Calculated properties

- substitutional F on the O site in amorphous In-Ga-O (In:Ga = 1:1), O site, original bond lengths 1.83 Å (Ga), 2.11 Å (In), 2.16 Å (In): HSE06 (relaxed in HSE06) (remark: a learned potential made the glass; not checked against measurements; one site in one model) ΔE_rxn of O vacancy filling (½F2 reference, charge 0 → +1, EF = EC, negative when favored) -4.41 eV, ΔE_rxn of O vacancy filling (½F2 reference, charge +2 → +1, EF = EC, negative when favored) -5.28 eV
- N on O's site in amorphous InGaZnO4 (cooled at 270 K/ps), mean over sites: r²SCAN (remark: a learned potential made the glass; not checked against measurements, and a related check on crystals missed; the sites that gave a value needn't be typical) ΔE_rxn of O vacancy filling (½N2 reference, charge 0 → -1, EF = EC, negative when favored) 0.21 eV, ΔE_rxn of O vacancy filling (½N2 reference, charge +2 → -1, EF = EC, negative when favored) 0.51 eV